Computed values

According to rev-vdW-DF2, Cl adatom on Mo(110) precovered with 8.0 N atoms per nm² (simulation cell of 1.12 nm² in the surface plane) has a Bader charge on the adsorbate (net) of -0.49 e, an adsorbate-induced work function change of 0.02 eV and a highest harmonic wavenumber of the adsorbate of 258 cm^-1. At the PBE0-D3(BJ)//ωB97X-D3(BJ) level, gaseous CrOCl (name: chlorooxochromium) (remark: not checked against measurements) shows a vertical IP of 9.47 eV, a vertical electron affinity of 1.70 eV, an EA_ad of 1.93 eV and a negative-ion vertical detachment energy of 2.16 eV. At the RPBE-D3//r2SCAN+rVV10 level, Hf(OEt)4 adsorbed on hydroxylated α-Al2O3(0001), with 15.3 bridging OH per nm² (adsorbed without dissociation, 0.73/nm²) (remark: not checked against measurements; counts from the monomer, though the vapour can be largely dimers) shows an adsorption energy, defined as E(adsorbate/surface) − E(surface) − E(free adsorbate) of -1.86 eV. At the rev-vdW-DF2//r2SCAN+rVV10 level, the reaction H(g) → H(surface) on InP (110) surface, bare before adsorption, with 10.9 × 10¹⁴ H atoms/cm² adsorbed (lateral cell area of 1.47 nm²) (remark: r2SCAN+rVV10 missed its lab check on metals; a rebuilt layer, which a real surface needn't reach) shows an integral reaction energy at this coverage, averaged from zero coverage of -2.46 eV.